First-principles data

| crystal | space group | case | method | remark | log10 of the sulfur solubility (atoms per host atom) at 100 °C | log10 of the sulfur solubility (atoms per host atom) at 400 °C | log10 of the sulfur solubility (atoms per host atom) at 800 °C |
|---|---|---|---|---|---|---|---|
| hexagonal Ru | P6_3/mmc | S–vacancy complex, vacancies in equilibrium, under 1 bar of S2, if no compound forms | r2SCAN+rVV10 on rescaled r2SCAN geometries | not checked against measurements | -18.8 | -12.0 | -8.7 |